{"compound": "GaAs(001)-β2(2×4), clean", "system": "reaction AsH2C(CH3)3(g) → AsHC(CH3)3* + H* (dissociative adsorption) at the two atoms of one dimer (bare As and bare As), the dimer is a top one, 2.55 nm² cell", "method": "RPBE//r2SCAN+rVV10", "remark": "not checked against measurements; the adsorbed state is at another site", "precursor-state adsorption energy before reaction (negative = bound) [eV]": -0.10}
{"compound": "H/Si(110) at a coverage of one H on each first-layer Si", "system": "reaction Si-H* + Si2Cl6 → Si-Si(SiCl3)Cl2* + HCl (ligand exchange on a hydrogen-ended surface; SiCl3 = trichlorosilyl), 1.25 nm² cell", "method": "rev-vdW-DF2//r2SCAN+rVV10", "remark": "not checked against measurements", "energy of adsorption of the unreacted species (exothermic taken as negative) [eV]": -0.43, "overall reaction energy ΔE (isolated reactants → isolated products) [eV]": 0.58, "reaction energy from separated reactants to separated products at the most favorable site found [eV]": 0.52, "ΔE_rxn from separated reactants to products still adsorbed on the surface [eV]": 0.37, "gaseous product desorption energy [eV]": 0.21}
{"compound": "hydroxylated monoclinic ZrO₂ (-111) with terminal OH, bridging OH and H₂O densities of 2.3, 2.3 and 2.3 nm⁻² respectively", "system": "reaction O-H* + SiH2(NEt2)2 → O-SiH2(NEt2)* + HNEt2 (first ligand exchange), 1.33 nm² cell", "method": "HSE06-D3(BJ)//r2SCAN+rVV10", "remark": "not checked against measurements", "precursor-state adsorption energy before reaction (negative = bound) [eV]": -1.24, "reaction energy ΔE, separated reactants → separated products [eV]": -1.10, "reaction energy at the most stable site found, from separated reactants to separated products [eV]": -1.45, "reaction energy to the adsorbed product state, referenced to the separated reactants, before desorption [eV]": -1.59, "product desorption energy [eV]": 0.49}
{"compound": "β-Si₃N₄(0001) with respective NH₂ and NH surface densities of 6.0 and 6.0 nm⁻²", "system": "reaction N-H* + InCl3 → N-InCl2* + HCl (first ligand exchange), 1.50 nm² cell", "method": "rev-vdW-DF2//r2SCAN+rVV10", "remark": "not checked against measurements", "energy of adsorption of the unreacted species (exothermic taken as negative) [eV]": -1.83, "overall reaction energy ΔE (isolated reactants → isolated products) [eV]": -0.03, "reaction energy from separated reactants to separated products at the most favorable site found [eV]": -0.47, "ΔE_rxn from separated reactants to products still adsorbed on the surface [eV]": -1.02, "gaseous product desorption energy [eV]": 0.99}